Simulation summary

Crystal, Space group, Case, Method, Remark, Specific surface energy [J/m^2]
CdSc₂S₄(310) surface, "Fd3̄m, No. 227", -, r2SCAN, -, 0.76
Mg4CdTe5, P3m1, (10-10) surface, r²SCAN+rVV10, -, 0.41
TlInCl₂(201) surface, "P2₁3, No. 198", -, r²SCAN+rVV10, -, 0.28
Fe₃Al₄N₅(150) surface, "C222, No. 21", -, r2SCAN, -, 2.15
Rb₂Pt₂In(001) surface, "Immm, No. 71", -, r²SCAN+rVV10, -, 0.31
CsW₃S₇(001) surface, "C2, No. 5", -, r²SCAN+rVV10, -, 0.14
Al₂Mo₃N₆(0001) surface, "P6₃22, No. 182", -, r2SCAN, may be polar, 2.50
LiAuSc6I12, R-3, (31-42) surface, r²SCAN+rVV10, may be polar, 0.29